{"compound": "Ac1 As1 Ca1 H2", "space_group": "Cmcm", "method": "r²SCAN shifted to the HSE06 gap", "static refractive index n(0)": 2.91, "electronic dielectric constant": 8.48, "optical constant n at 589 nm": 3.55, "long-wavelength Δn": 0.138, "birefringence at 589 nm": 0.231, "energy at which direct absorption first reaches 1 per micrometre [eV]": 1.49}
{"compound": "Li1 Po1 Tl1", "space_group": "P4/nmm", "method": "r²SCAN shifted to the HSE06 gap + spin-orbit coupling", "static refractive index n(0)": 3.82, "electronic dielectric constant": 14.6, "optical constant n at 589 nm": 4.09, "long-wavelength Δn": 0.001, "birefringence at 589 nm": 0.353, "energy at which direct absorption first reaches 1 per micrometre [eV]": 1.14}
{"compound": "Er1 Na2 Pr1 Se4", "space_group": "P2/m", "method": "r²SCAN+rVV10 shifted to the HSE06 gap", "static refractive index n(0)": 2.39, "electronic dielectric constant": 5.71, "optical constant n at 589 nm": 2.56, "long-wavelength Δn": 0.144, "birefringence at 589 nm": 0.198, "energy at which direct absorption first reaches 1 per micrometre [eV]": 3.21}
{"compound": "Zn2SiO4-II", "method": "r²SCAN shifted to the HSE06 gap", "static refractive index n(0)": 1.73, "electronic dielectric constant": 3.00, "optical constant n at 589 nm": 1.75, "long-wavelength Δn": 0.015, "birefringence at 589 nm": 0.015, "Abbe coefficient": 52, "experimental value": "Zn2SiO4 (rhombohedral, R-3): size of the birefringence 0.02; Zn2SiO4 (willemite, R-3): refractive index 1.69 (at 589 nm, single value)"}
{"compound": "I3 Na1 O8", "space_group": "P-4", "method": "r²SCAN shifted to the HSE06 gap", "static refractive index n(0)": 1.99, "electronic dielectric constant": 3.96, "optical constant n at 589 nm": 2.05, "long-wavelength Δn": 0.172, "birefringence at 589 nm": 0.191, "Abbe coefficient": 23}
{"compound": "Cd1 O1", "space_group": "I4/mcm", "method": "r²SCAN shifted to the HSE06 gap", "static refractive index n(0)": 2.06, "electronic dielectric constant": 4.25, "optical constant n at 589 nm": 2.31, "long-wavelength Δn": 0.040, "birefringence at 589 nm": 0.048, "energy at which direct absorption first reaches 1 per micrometre [eV]": 1.92, "experimental value": "Cd1 O1 (Fm-3m): refractive index 2.49 (at 670.8 nm, 298 K), electronic permittivity 5.4"}
{"compound": "Pd3Se2S", "space_group": "P42/mbc", "method": "r²SCAN shifted to the HSE06 gap", "static refractive index n(0)": 4.05, "electronic dielectric constant": 16.4, "optical constant n at 589 nm": 4.96, "long-wavelength Δn": 0.112, "birefringence at 589 nm": 0.047, "energy at which direct absorption first reaches 1 per micrometre [eV]": 1.23}
{"compound": "Cl5 F1 Tl2 U1", "space_group": "Cm", "method": "r²SCAN+rVV10 shifted to the HSE06 gap", "static refractive index n(0)": 1.84, "electronic dielectric constant": 3.39, "optical constant n at 589 nm": 1.87, "long-wavelength Δn": 0.018, "birefringence at 589 nm": 0.018, "Abbe coefficient": 36}